At the r²SCAN+rVV10 level, HgReO3 (P4mm) shows a mean atomic volume of 15.4 Å³ per atom.
According to r²SCAN+rVV10, PtAu2O5 (P-1) has a mean atomic volume of 12.3 Å³ per atom.
At the r²SCAN+rVV10 level, Cd17Br32 (R-3) shows a mean atomic volume of 27.2 Å³ per atom.
At the r2SCAN level, Co2PdPtGe2 (Amm2) shows a mean atomic volume of 13.8 Å³ per atom.